alpha-strontium cyanamide
functional: r2SCAN+rVV10
mass per unit volume: 3.23 g/cc
ΔE vs. competing phases: -395 meV atom⁻¹
atomisation energy per atom: 5.83 eV/atom

monoclinic Ca2AuSi2(2 0 -1) slab (C2/m)
functional: r2SCAN meta-GGA
work function φ: 2.86 eV

monoclinic Ni4AlGe3(0 1 0) slab (Cm), spin-paired calculation
functional: r2SCAN meta-GGA
work function φ: 4.73 eV

AlSi6As (R3m)
functional: r2SCAN+rVV10
bulk elastic modulus: 88 GPa